{"compound": "splitting of CHC(O)O* into co-products CO2* and CH* on the (111) face of platinum", "method": "rev-vdW-DF2", "C–C distance at the transition state (breaking bond) [angstrom]": 1.95, "abs(ν_imag) at the TS, rigid slab [cm⁻¹]": 582, "net Bader charge of the adsorbate at the transition state [e]": -0.46, "zero-point energy correction to the forward activation energy [eV]": -0.09}
{"compound": "elementary step C2* → 2C* on silicon-terminated Mo5Si3(110)", "method": "rev-vdW-DF2", "C–C distance at the transition state (breaking bond) [angstrom]": 2.25, "abs(ν_imag) at the TS, rigid slab [cm⁻¹]": 291, "net Bader charge of the adsorbate at the transition state [e]": -2.56, "zero-point energy correction to the forward activation energy [eV]": -0.04}